DFT results

rev-vdW-DF2 gives the reaction cyclo[C(CH2CH3)(O)CHCHCHCH]* → cyclo[C(CH2CH3)(O)CHCCHCH]* + H* on Ir(100) (remark: not checked against measurements) a reaction energy relative to isolated adsorbed species, without coadsorbate interactions of 0.31 eV.